First-principles data

Crystal, System, Theory, Sn-N bond distance (bond to the leaving group) [Å], Absolute value of the imaginary frequency [cm^-1], Interatomic distance r(Sn-F) for the developing bond [Å], Angle θ between the incipient bond and the bond to the leaving group (LG) [degrees]
first transition state in the aqueous cleavage of the Sn-N bond of Sn(OH)3-NHSn(OH)3 (a cluster model of the oxidised surface of a nitride of Sn) by HF with H3O⁺, "3 further explicit waters, etchant at 1 mol/L, its parts already together, a path on which the metal first binds the new group; at this point: Sn-F forms", B3LYP-D4/C-PCM, 2.109, 101, 2.726, 73